Computed values

Calculations on crystalline silicon (Fd-3m) with 3.9×10²⁰ cm⁻³ of zinc impurities occupying 0.781% of the lattice sites (periodic dopants in charge state q = 0, undoped lattice parameters from r2SCAN, w/o SOC) with r²SCAN (remark: not checked against measurements; its carriers are neither clearly free nor bound; the valence band edge is ill-defined) yield a calculated mean energy of the impurity band in the gap (above the valence band edge) of 0.11 eV, a calculated bottom of the impurity band in the gap (above the valence band edge) of 0.01 eV, a calculated top of the impurity band in the gap (above the valence band edge) of 0.24 eV, a filling of the impurity band in the gap of 38 %, a share on Zn of the impurity band in the gap of 11 % and a share on Zn's neighbors of the impurity band in the gap of 21 %. With r2SCAN+rVV10 with HSE06 band edges, we obtain for a P interstitial defect (P_i) in Mg3CdTe4 [#215] (ordered alloy, at the chemical-potential limit that minimizes the defect formation energy, μ_P = -0.01 eV referenced to the element) (remark: a lower state may be missing; the guest may have taken a host atom's site; an unsure finite-size correction; not checked against measurements) a formation energy with Fermi level at valence band top (charge +3) of 0.88 eV. Calculations on NH2O⁻-induced splitting of GeH3-SiH3 (SiGe model cluster) at its Ge–Si bond under aqueous conditions (3 additional explicit water molecules, 1 M etchant, direct pathway without adduct formation) with DLPNO-CCSD(T)/CBS//B3LYP-D4 plus ωB97M-V/SMD solvation (remark: this method missed its lab check; ωB97M-V's barriers for Ge and SiGe are far above those from measured etch rates) yield a Gibbs energy barrier at 25 °C (largest rise from the reactants or any minimum reached first) of 130.5 kJ/mol and a log10 of the Eyring rate per bond in s⁻¹ (25 °C, 1 mol/L of etchant) of -10.1. With PBEsol, we obtain for the band of the antisymmetric Ru-C stretch of CH bonded to two C and Ru (mixed with the symmetric Ir-C stretch of CH bonded to two C and Ir; skeletal bend at CH bonded to two C and Ru; 2 modes per cell) at the reacting site after the step RuCp2 → Ru(C5H5)* + C5H5* on Ir(111), with a quarter layer of O in fcc hollows (2×2) (1.0 nm² cell) (remark: such values missed their lab check in r2SCAN+rVV10; the product may have lower forms) a harmonic wavenumber (intensity-weighted mean) of 368 cm-1. Calculations on acetic acid adsorbed on Ge(110), with one H on each top Ge atom (coverage 0.74 per nm², intact) with RPBE-D3//r2SCAN+rVV10 (remark: not checked against measurements) yield an adsorption energy (negative if bound) of -0.24 eV. Calculations on an In atom (with a share of the trapped electrons; neighbours O at 2.11, 2.17, 2.20 and 2.20 Å; nearest metal Zn at 3.02 Å; 2.08 Å from the defect) at an O vacancy (charge 0; the missing O was bonded to 2 In and 2 Zn; nearest metals Zn at 1.7 Å, In at 2.1 Å, In at 2.1 Å, Zn at 2.7 Å and Zn at 3.3 Å) in a-In-Zn-O (cation ratio In:Zn = 1:2) with HSE06 on r2SCAN geometries (remark: such values missed their lab check, which had only other elements; a learned potential made the glass; it may ionize in a larger cell) yield a quadrupole coupling C_Q of ¹¹⁵In of 239 MHz and a field-gradient asymmetry η of 0.73. Calculations on the gas-phase ion-pair formation e⁻ + SiCl(NMe2) → SiCl⁻ + NMe2⁺ (rearranged) + e⁻ with r2SCAN-D4//ωB97X-D3(BJ) (remark: not checked against measurements) yield a thermochemical threshold energy at 0 K of 8.43 eV. Calculations on a Mo interstitial defect (Mo_i) in zinc blende GaAs (spin magnetic moments of 2 and 1 μB in charge states +2 and +1, respectively) with DD-r2SCAN (remark: such values missed their lab check) yield a relaxation energy (charge +2, from the geometry of charge +1) of 0.15 eV, a Huang Rhys factor (charge +2, from the geometry of charge +1) of 11, an effective phonon energy (charge +2, along the +2/+1 configuration coordinate) of 13 meV, a relaxation energy (charge +1, from the geometry of charge +2) of 0.16 eV, a Huang Rhys factor (charge +1, from the geometry of charge +2) of 11 and an effective phonon energy (charge +1, along the +2/+1 configuration coordinate) of 14 meV. Calculations on the gas-phase abstraction Ru(C2H5)Cp(CO)2 + F → Ru(CH3CH)Cp(CO)2 + HF with PBE0-D3(BJ)//ωB97X-D3(BJ) (remark: the same calculation in ωB97M-V missed its lab check on transition metals' reaction enthalpies) yield a reaction enthalpy at 298 K of -160.6 kJ/mol. Calculations on the etch step *AlCl + HF(g) → *AlCl-F + H (on 1 O) (HF splitting its H-F bond) on chlorinated α-Al2O3(0001) surface with 5.1 terminal Cl/nm² and 5.1 bridging OH/nm² (computational cell spanning 1.37 nm² in the surface plane) with RPBE//r2SCAN+rVV10 (remark: not checked against measurements; the saddle may be that of another motion) yield an activation barrier (from the adsorbed state) of 0.41 eV, a transition-state energy (relative to the separated reactants) of 0.40 eV and a reverse barrier of 0.19 eV. With harmonic transition-state theory on rev-vdW-DF2, we obtain for the reaction Ti(CH3)2Cp2* + H* → Ti(CH3)2(Cp)* + CpH* on Si-terminated C54-TiSi2(111) precovered with 13.2 H per nm² (1.82 nm² of surface per periodic cell) (remark: this method missed its lab check on clean surfaces' barriers; the surface itself rearranges; the layer rearranges into a lower form than its reference; the layer has a lower arrangement that the search missed; the search may have missed a lower arrangement of the layer; may include a further rebuilding of the surface; only an estimate, as no saddle converged; may be too fast, as any rise to the separated fragments isn't counted) a log10 of the forward rate constant in s⁻¹ (200 °C, per site at unit coverages) of -4.4, a log10 of the forward rate constant in s⁻¹ (300 °C, per site at unit coverages) of -1.2 and a log10 of the forward rate constant in s⁻¹ (400 °C, per site at unit coverages) of 1.0. Calculations on the aqueous conversion of [Zn(C6H18N4)(H2O)2]²⁺ (distorted octahedral, singlet, ligand bound by 4 amine N) to [Zn(C6H18N4)(H2O)]²⁺ (trigonal bipyramidal, singlet, ligand bound by 4 amine N) (balanced by liquid water; ligand, in any protonation state: triethylenetetramine) with ωB97M-V/SMD//B3LYP-D4 with no outer waters (remark: not checked against measurements) yield a standard Gibbs energy change at 25 °C of -8.1 kJ/mol. Calculations on a Zn atom (neighbours O at 1.92, 1.97 and 2.07 Å; H at 1.61 Å; nearest metal Zn at 2.76 Å; 1.61 Å from the defect) at interstitial H (charge -1; as H on metal; nearest metals Zn at 1.6 Å, Zn at 1.7 Å, Zn at 2.7 Å, Zn at 2.9 Å and Zn at 3.0 Å) in amorphous Ga-Zn oxide (Ga:Zn = 1:5) with r²SCAN (remark: such values missed their lab check; a learned potential made the glass; usually not the lowest form at this charge; includes a lasting rearrangement of the glass) yield a quadrupole coupling C_Q of ⁶⁷Zn of 21.5 MHz and a field-gradient asymmetry η of 0.35. With LDA, we obtain for P42/nmc-phase Hf0.5Zr0.5O2 with 6.25% Al and 3.12% Ti cation substitution, compensated by vacancies on 1.56% of the O sites (fully relaxed Zr15Hf14Al2TiO63 supercell, one special quasi-random structure) (remark: the same calculation in r2SCAN+rVV10 missed its lab check; the tetragonal cell is distorted, and is tetragonal only on average) an energy relative to the polar Pca21 phase of -13.2 meV per formula unit. Calculations on phosphorus trapped by the aluminum vacancy in PtAl2 [#225] (4 Pt and 6 Al around the phosphorus atom) with r²SCAN yield a shortest P-Pt distance of 2.48 Å, a shortest P-Al distance of 2.98 Å and a distance of P from the nearest ideal Al site (a vacated one) of 0.00 Å. Calculations on an O atom (neighbours Ga at 1.85 Å (which has 5 O), Ga at 1.89 Å (4 O), Ga at 1.90 Å (5 O); 2.39 Å from the defect) at an O vacancy (charge +2; the missing O was bonded to 4 Ga; nearest metals Ga at 2.0 Å, Ga at 2.1 Å, Ga at 2.5 Å, Ga at 2.7 Å and Ga at 3.1 Å) in am-Ga2O3 (convolved with a 1 eV broadening function, energies calibrated on the observed peak of ZnO) with r2SCAN with half a core hole (remark: such values missed their lab check; a learned potential made the glass) yield an onset of the O K-edge absorption (where the cross-section reaches 0.25 Mb) of 533.33 eV, a centroid of the O K-edge absorption (over 528 to 548 eV) of 539.44 eV, a peak energy of the O K-edge absorption (1st of 3 peaks) of 535.5 eV, a peak energy of the O K-edge absorption (2nd of 3 peaks) of 538.0 eV and a peak energy of the O K-edge absorption (3rd of 3 peaks) of 546.0 eV. With r²SCAN, we obtain for Zn substituting for Ga at a mixed (a+c) threading dislocation in GaN [#186] (slip vector 1/3⟨11-23⟩, slip plane (1-100), line sense [0001], minimum-energy core found, single defect in a cell 10.4 Å long along the line) (remark: this method missed its lab check in Si; may not be converged with the cell's size; the clean core glided as it trapped holes) a binding energy to the dislocation (positive if they attract, Fermi level 0.5 eV above the valence band) of 1.22 eV and a binding energy to the dislocation (positive if they attract, Fermi level 1.99 eV above the valence band) of 0.79 eV. Calculations on an O atom (bonded to 3 Hf at 2.06 to 2.08 Å; 2.5 Å from the defect's centre; 3.5 Å into the monoclinic HfO2(010) from the electrode's outer plane) at an O vacancy (4.0 Å into the monoclinic HfO2(010) from the electrode's outer plane) in a stack of Mo(110)/monoclinic HfO2(010)/Mo(110) stack with LAK ΔSCF on r2SCAN geometries (remark: atoms' shifts narrowly missed their lab check; one small model of the interface; the oxide's binding energies are probably too high) yield a core-level O 1s binding energy (from the Fermi level, calibrated to one measured line) of 530.87 eV. Calculations on Zr on La's site next to interstitial O in hexagonal La2O3 [P-3m1] (charge +2, spin 1/2, about C1 symmetry, nucleus: Zr with 6 O at 2.05 to 2.33 Å, part of the defect, 2.33 Å from the atom with the most spin) with PBEsol on HSE06 geometries yield a quadrupole coupling eQVzz/h of ⁹¹Zr of -53.0 MHz and a net spin on the atom (in its Voronoi cell) of -0.008 electrons. Calculations on the aqueous cleavage of the B-O bond of BF2-OSi(OH)3 (a cluster model of borosilicate glass) by HF with H3O⁺ (3 further explicit waters, etchant at 1 mol/L, its parts already together, associative path) with ωB97M-V/C-PCM//B3LYP-D4 (remark: this method missed its lab check; the change with temperature is unreliable; rough, as its top isn't a saddle) yield a log10 of the Eyring rate per bond in s⁻¹ (80 °C, 1 mol/L of preassociated etchant) of 4.6. With PBEsol, we obtain for a Hf adatom on Mo(211) (remark: the same calculation in r2SCAN+rVV10 missed its lab check on metal adatoms) an adsorption energy from the free atom (negative if bound) of -7.327 eV. Calculations on a Si atom (bonded to 3 H and Si, and to 2 O of the surface) of intact adsorbed Si2H6 on hydroxylated (-111) face of monoclinic-phase ZrO2 bearing 4.5 bridging OH groups per square nanometer (surface concentration Γ = 0.75 nm⁻²) with PBEsol ΔSCF on r2SCAN+rVV10 geometries (remark: not checked against measurements; a bond of the surface opens) yield a core-level Si 2p3/2 binding-energy shift (relative to Si bonded to 3 H and Si in gaseous Si2H6) of -1.69 eV. With transition-state theory on r2SCAN+rVV10, we obtain for the reaction O-Ni(C5H5)* + H2O + H2O → O-Ni(OH)* + CpH + H2O (co-reactant's ligand exchange; following O-H* + NiCp2 → O-Ni(C5H5)* + CpH; the grafted Ni is bonded to one O of the surface) on α-cristobalite SiO2(101) terminated by 4.9 non-geminal single silanol groups per nm² (cell cross-section 1.63 nm² parallel to the surface) (remark: this method missed its lab check on barriers; a higher saddle may lie on the way; a spin crossing wasn't calculated; the path was followed in a higher electronic state; the products lie above the transition state) a log10 of the rate constant of crossing the barrier in s⁻¹ (from the adsorbed state, 100 °C) of -10.7, a log10 of the rate constant of crossing the barrier in s⁻¹ (from the adsorbed state, 200 °C) of -6.0, a log10 of the rate constant of crossing the barrier in s⁻¹ (from the adsorbed state, 300 °C) of -2.9 and a log10 of the rate constant of crossing the barrier in s⁻¹ (from the adsorbed state, 400 °C) of -0.7. With r²SCAN, we obtain for a Ga atom (bonded to 4 O; 2.88 Å from the defect) at an O vacancy holding two H (charge +2; as one H on metal and a hydroxyl; the missing O was bonded to 3 Ga; nearest metals Ga at 1.9 Å, Ga at 2.2 Å, Ga at 2.3 Å, In at 3.5 Å and Ga at 3.7 Å) in a-In-Ga-O (cation ratio In:Ga = 1:5) (remark: not checked against measurements; a learned potential made the glass; without the cell's charged background, about 0.2 eV higher per unit of positive charge; with the core hole its sign may differ) an initial-state Ga 1s binding-energy shift (relative to its element's mean in the defect-free film) of 0.74 eV and an initial-state Ga 1s binding-energy shift (relative to the same atom without the defect) of 0.12 eV.